Crystal, Case, Method, Remark, Bader effective charge of the C being attacked [e], Bader atomic charge of the other C in the double bond [e], Bader charge on the Cl atom of the molecule [e], QTAIM charge of the transferred H atom [e]
hydrogenated a-C containing 36 atom % H (C96H54 supercell), "reaction C=C + HCl → C(Cl)-CH of one molecule with one C=C bond, at one 1.34 Å bond picked for a low transition state, with the attacked C bonded to 3 C, and the double bond's other C to 1 H and 2 C at angles of 119° and 126° to the bond, in the product", r2SCAN+rVV10, the glass is a bond-switching model, 0.12, 0.03, -0.33, 0.00